DFT results

- monoclinic Mg-Zn compound Mg2Zn(110) surface (C2/c, No. 15), 8.6 Å thick layer: DFT-PBE surface energy per unit area 0.81 J/m^2
- orthorhombic SnGeSSe (Pmn21, No. 31), substitutional antimony impurity at the sulfur site (Sb_S), 25% Sb doping: rev-vdW-DF2 unit-cell parameter a 3.990 Å, b 11.72 Å, unit-cell parameter c 4.340 Å, average distance from the dopant site to its 3 nearest neighbors 2.942 Å, change in cell volume per atom 5.220 %
- orthorhombic BN (Fmm2, No. 42), neutral hydrogen in an interstitial position (H_i), 24-atom supercell at +0.75% equibiaxial strain parallel to (010), B-rich growth conditions: DFT (LDA) (remark: doubtful: it includes the strain energy of another functional's geometry) defect formation enthalpy ΔH_f 2.63 eV
- orthorhombic tantalum niobium nitride (TaNbN2) (Imm2, No. 44), (100) slab, 8.8 Å thick layer: DFT-PBE mean density of states in a window of roughly ±0.2 eV centred on E_F 0.478 states/eV per atom
- orthorhombic sodium lithium carbide (Na5LiC6) (Imm2, No. 44), (010) slab, 12.1 Å thick layer: WC electron affinity χ 1.03 eV
- zinc-blende CdO(110) surface, 10.9 Å thick layer: DFT-HSE06 valence band maximum below the vacuum level 6.60 eV
- trigonal Cu-Al compound Cu2Al3(10-10) surface (P-3m1, No. 164), 7.2 Å thick layer: DFT-PBEsol WF 4.37 eV
- InTaO4, (001) film, about 8 Å thick, with Te for the outermost O: DFT-PBEsol valence band maximum below the vacuum level 4.75 eV
- tetragonal Pb2TeS (P4/mmm, No. 123): PET-OMat-S (machine-learned potential) volume per atom 31.5 Å3/atom
- tetragonal lithium aluminum oxide (LiAlO2) (P41212, No. 92), (001) slab, 9.4 Å thick layer: LAK valence band maximum below the vacuum level 6.67 eV
- orthorhombic ZrHf3CN(010) surface (Amm2, No. 38), 11.3 Å thick layer: DFT-r2SCAN (remark: doubtful: it includes the strain energy of another functional's geometry) surface energy per unit area 2.27 J/m^2
- cubic Ag-Zn compound Ag5Zn8 (I-43m, No. 217), substitutional cadmium impurity at the zinc site (Cd_Zn) (12-fold site), sublattice concentration 1/16: DFT-PBE (remark: doubtful: the k-mesh, or the interpolation on it, may be too coarse) mean density of states in a window of roughly ±0.4 eV centred on E_F 0.197 states/eV per atom
- monoclinic VAlSe2S2 (Pm, No. 6), 2D sheet, 2L: PBE+D3(BJ) (remark: doubtful) mean density of states in a window of roughly ±0.2 eV centred on E_F 0.384 states/eV per atom, near-E_F spin polarization 41.77 %
- GeSi2N4 (Pm), Al substituting for Si (site 1 of 4), 1 in 8: DFT-PBEsol unit-cell parameter a 7.811 Å, b 2.983 Å, unit-cell parameter c 7.814 Å, average distance from the dopant site to its 4 nearest neighbors 1.840 Å, change in cell volume per atom 1.631 %
- orthorhombic magnesium nickel fluoride (MgNiF4) (Cmmm, No. 65): DFT-PBEsol largest single-site spin moment (m_max) 1.722 μB
- MnP-type CrP (Pnma, No. 62): DFT-r2SCAN mean density of states in a window of roughly ±0.2 eV centred on E_F 0.776 states/eV per atom
- monoclinic GaInPAs (Cm, No. 8), substitutional silicon impurity at the phosphorus site (Si_P) (next to 2 Ga and 2 In), 16.7% Si doping: DFT-PBE unit-cell parameter a 13.70 Å, b 4.116 Å, unit-cell parameter c 11.81 Å, average distance from the dopant site to its 4 nearest neighbors 2.512 Å, change in cell volume per atom 0.410 %
- monoclinic yttrium oxide (Y2O3) (P21/m, No. 11): DFT-r2SCAN unit-cell parameter a 9.101 Å, b 3.384 Å, unit-cell parameter c 9.282 Å, density ρ 5.471 g/cm3, mean nearest-neighbour distance 2.254 Å, conventional unit cell angle β 106.5 degrees [measured: Y2O3 (Ia-3): density 5.01 g/cm³ (298 K)]
- monoclinic SnSiO4 (P21, No. 4): MACE-MPA-0+D3(BJ) (machine-learned potential) formation enthalpy -2.27 eV/atom
- stannite CdCu2GeSe4 (I-42m, No. 121), neutral cadmium vacancy (V_Cd), supercell of 32 atoms: DFT-PBEsol calculated E_gap (HOMO-LUMO) 0.000 eV
- BiSbTe2Se, 2D sheet: DFT-PBE (remark: doubtful) electron affinity χ 4.35 eV
- hexagonal Al-Cu compound AlCu(11-20) surface (P-6m2, No. 187), 5.5 Å thick layer: PET-OMAD-S (machine-learned potential) surface energy per unit area 1.27 J/m^2
- trigonal Ca2NCl(11-20) surface (P-3m1, No. 164), 7.2 Å thick layer: DFT-PBEsol surface energy per unit area 1.00 J/m^2
- VSnS4 (P2/m), sheet, 1 layer: DFT (LDA) energy of cleavage 0.36 J/m^2